crystal, case, method, remark, transition level ε(-2/-3) measured from the VBM [eV], transition level ε(-2/-3) measured down from the CBM [eV]
beta-Si₃N₄, "complex of a magnesium dopant on a silicon site and a titanium dopant on a silicon site, total magnetic moment 0 μB for q = -2 and 1 μB for q = -3", HSE06, the pair isn't bound at some charges, 4.95, 0.82